{"formula": "(11-20)-oriented GeHgSe surface", "sg": "#156", "case": "9.8 Å film", "xc": "r2SCAN", "remark": "doubtful: it includes the strain energy of another functional's geometry", "surface energy γ [J m-2]": 0.11}
{"formula": "(001)-oriented beta-Mn-type Ag2Pd3S surface", "case": "5.4 Å film", "xc": "r2SCAN", "surface energy γ [J m-2]": 1.08}
{"formula": "(100)-oriented C49 hafnium digermanide surface", "case": "5.7 Å film", "xc": "PET-OMat-S (machine-learned potential)", "remark": "doubtful: the cell's symmetry or starting geometry may have kept it from a lower structure", "surface energy γ [J m-2]": 1.56}
{"formula": "MnFeS3", "sg": "P21/m", "case": "(010) surface, 9.7 Å film", "xc": "MACE-MPA-0 (machine-learned potential)", "surface energy γ [J m-2]": 0.46}
{"formula": "(110)-oriented Mo13W2 surface", "sg": "#2", "case": "8.4 Å film", "xc": "HISS", "remark": "doubtful: it includes the strain energy of another functional's geometry", "surface energy γ [J m-2]": 3.94}
{"formula": "(11-20)-oriented CaP2Zr surface", "sg": "#160", "case": "7.6 Å film", "xc": "r2SCAN", "surface energy γ [J m-2]": 1.11}
{"formula": "LaZrCu", "sg": "Cmcm", "case": "(001) surface, 9.9 Å film", "xc": "PET-MAD-S 1.6 (machine-learned potential)", "surface energy γ [J m-2]": 1.23}
{"formula": "(110)-oriented Cr4W surface", "sg": "#87", "case": "4.6 Å film", "xc": "r2SCAN", "surface energy γ [J m-2]": 3.76}